Simulation summary

- Sc₂NiP₂ (space group P6₃/mmc): r2SCAN plasma frequency 2.70 eV, root mean square (RMS) electron velocity on the Fermi surface 3.56 ×10⁵ m/s, figure of merit ρ0λ 25.7 ×10⁻¹⁶ Ω m², lowest Drude plasma frequency 1.76 eV, largest principal plasma frequency 3.06 eV, product of resistivity and electron mean free path along the most favourable axis 20.0 ×10⁻¹⁶ Ω m²
- BaLa₃Mn₄O₁₂ (space group Pmm2): r2SCAN+U plasma frequency 3.19 eV, root mean square (RMS) electron velocity on the Fermi surface 7.49 ×10⁵ m/s, figure of merit ρ0λ 36.7 ×10⁻¹⁶ Ω m², lowest Drude plasma frequency 3.16 eV, largest principal plasma frequency 3.23 eV, product of resistivity and electron mean free path along the most favourable axis 36.3 ×10⁻¹⁶ Ω m²
- Y₂MgSi₂ (space group P4/mbm): r2SCAN plasma frequency 2.64 eV, root mean square (RMS) electron velocity on the Fermi surface 4.51 ×10⁵ m/s, figure of merit ρ0λ 33.3 ×10⁻¹⁶ Ω m², lowest Drude plasma frequency 2.29 eV, largest principal plasma frequency 3.23 eV, product of resistivity and electron mean free path along the most favourable axis 21.4 ×10⁻¹⁶ Ω m²
- Fe5Ni (space group P4/mmm): r2SCAN plasma frequency 6.61 eV, root mean square (RMS) electron velocity on the Fermi surface 5.45 ×10⁵ m/s, figure of merit ρ0λ 7.88 ×10⁻¹⁶ Ω m², lowest Drude plasma frequency 6.28 eV, largest principal plasma frequency 6.77 eV, product of resistivity and electron mean free path along the most favourable axis 6.79 ×10⁻¹⁶ Ω m²
- Sr₁₂Au₅In (space group Immm): r2SCAN plasma frequency 1.50 eV, root mean square (RMS) electron velocity on the Fermi surface 2.12 ×10⁵ m/s, figure of merit ρ0λ 52.0 ×10⁻¹⁶ Ω m², lowest Drude plasma frequency 1.28 eV, largest principal plasma frequency 1.71 eV, product of resistivity and electron mean free path along the most favourable axis 44.3 ×10⁻¹⁶ Ω m²
- K₂PuZrS₄ (space group P2/m): r2SCAN plasma frequency 1.39 eV, root mean square (RMS) electron velocity on the Fermi surface 2.18 ×10⁵ m/s, figure of merit ρ0λ 62.8 ×10⁻¹⁶ Ω m², lowest Drude plasma frequency 0.14 eV, largest principal plasma frequency 1.89 eV, product of resistivity and electron mean free path along the most favourable axis 34.1 ×10⁻¹⁶ Ω m²
- Ca₃Rh₂Zn (space group R3̄c): r2SCAN plasma frequency 3.69 eV, root mean square (RMS) electron velocity on the Fermi surface 5.50 ×10⁵ m/s, figure of merit ρ0λ 21.5 ×10⁻¹⁶ Ω m², lowest Drude plasma frequency 2.46 eV, largest principal plasma frequency 5.37 eV, product of resistivity and electron mean free path along the most favourable axis 10.7 ×10⁻¹⁶ Ω m²
- YRh2Ge2 (space group I4/mmm): r2SCAN plasma frequency 4.02 eV, root mean square (RMS) electron velocity on the Fermi surface 4.59 ×10⁵ m/s, figure of merit ρ0λ 16.3 ×10⁻¹⁶ Ω m², lowest Drude plasma frequency 3.40 eV, largest principal plasma frequency 5.04 eV, product of resistivity and electron mean free path along the most favourable axis 11.4 ×10⁻¹⁶ Ω m²